| Crystal | Space group | Theory | Result |
|---|---|---|---|
| SrGaTaO5 | C2/c | DFT-PBEsol | transverse wave speed c_T in a polycrystalline solid 2.786 km s⁻¹; Debye temperature Θ_D from the average sound velocity 388.7 K |
| SbGaPAs | R3m | DFT-PBEsol | density of states within about 0.2 eV of the Fermi energy 0.186 states/eV per atom |
| P1 Pt1 Y1 | P-6m2 | DFT (r2SCAN) | average volume per atom 19.0 Å3/atom |
| ZrNbCu2Si4 | P4mm | r²SCAN+SOC | formation enthalpy -0.50 eV/atom |
| Cs3 In2 O6 Tl1 | C2/m | DFT (r2SCAN) | ρ_calc 7.378 g/cm³; avg. NN distance r_NN 2.440 Å; a-axis lattice constant 5.998 Å; unit-cell parameter b 10.39 Å; c-axis length 6.997 Å; cell angle beta (conventional cell) 106.6 ° |
| Cd2 S1 Se3 Sn2 | R3m | DFT-PBEsol | calculated E_gap 0.00 eV |
| Ge1 In2 N4 Zn1 | Pm | DFT (LDA) | formation enthalpy -0.27 eV/atom |
| Ba3 O1 S4 Sn1 | R3m | hybrid DFT (HSE06) | calculated lowest direct band-gap energy E_dir 3.455 eV |